First-principles data

[HISS] BaPt2As (I-42d), -1% uniaxial strain along [110]: computed band gap = 0.00 eV
[r²SCAN] RhTe5 (Cmmm, orthorhombic), pressure: 1.5 GPa: computed band gap = 0.00 eV
[PBEsol+D3(BJ)] ordered In0.5Al0.5P0.5Sb0.5 (P-4m2, tetragonal) (remark: doubtful: the gap is so narrow that the bands may be crossed or inverted): computed band gap = 0.14 eV
[HSE06] Y2In2GaN5 (R-3m, rhombohedral), -2.25% (10-10) biaxial strain, out-of-plane dimension fixed: computed band gap = 2.68 eV
[HSE06] TiPdAl (P63/mmc), -1% biaxial strain in the (0001) plane: computed band gap = 0.00 eV
[PBEsol] α-Zn2V2O7, shear strain of +1.5% between the [010] and [100] directions: computed band gap = 2.46 eV
[vdW-DF2] YZr2Pt3 (P4/mmm, tetragonal): computed band gap = 0.00 eV
[GW (G0W0@r²SCAN)] KRbLaYTe4 (P2/m, monoclinic): computed band gap = 2.50 eV
[WC] TaMo5 (Cmmm, orthorhombic): computed band gap = 0.00 eV
[optPBE-vdW] ZrTiW4Mo6 (C2/m): computed band gap = 0.00 eV
[evGW0@r²SCAN] RbNaMgO2 (C2/c, monoclinic), ε_biax = +3% in the (001) plane: computed band gap = 5.12 eV
[HSE06] wolframite InTaO4, +1% (001) biaxial strain, out-of-plane dimension fixed: computed band gap = 5.21 eV
[MS0] Hf6NbCr2In3 (Cmmm): computed band gap = 0.00 eV
[HSE12] MgNbZn2 (Fm-3m, cubic): computed band gap = 0.00 eV
[vdW-DF-cx] InN (F-43m): computed band gap = 0.00 eV; vs measured: band gap 0.61 eV (zincblende, direct)
[MS0] HfZrN2O (I4mm, tetragonal), pressure: 12 GPa: computed band gap = 2.22 eV
[HSE06] Be2Zn3SSe4 (R3m, rhombohedral), pressure: 6 GPa: computed band gap = 3.10 eV
[rev-vdW-DF2] PtTeCl2 (P-1, triclinic) (remark: doubtful): computed band gap = 0.84 eV
[HSE06] KClF6 (R-3, rhombohedral), under uniaxial strain of +1.5% in the [11-20] direction: computed band gap = 4.43 eV
[LDA] GeSi3 (P3m1), at 2 GPa: computed band gap = 0.27 eV
[PBEsol+DMFT] Ni4InSb (C2/m, monoclinic): computed band gap = 0.00 eV
[MS-PBEl] ZrIn3 (I4/mmm, tetragonal), +2.4% (001) biaxial strain, out-of-plane dimension fixed: computed band gap = 0.00 eV
[WC] Ti2CoS3 (P6322, hexagonal) (remark: not the ground state): computed band gap = 0.00 eV
[DD-RSH-CAM] ordered In0.75Al0.25Sb (I-42m, tetragonal): computed band gap = 0.60 eV